PET-OMAD-S (machine-learned potential) gives monoclinic BaGaSnSb3 in P2_1/m (remark: doubtful: it relaxed to a cell whose proportions differ from the given one's by over 8%) a Hill-averaged shear modulus GH of 9.91 GPa, a Young's modulus E in the Hill approximation of 26.47 GPa, a polycrystalline Poisson's ratio ν (Hill average) of 0.335, a polycrystalline longitudinal elastic wave velocity vl of 2.548 km/s, a polycrystalline shear wave velocity of 1.268 km/s and a Debye temperature derived from elastic moduli of 134.8 K.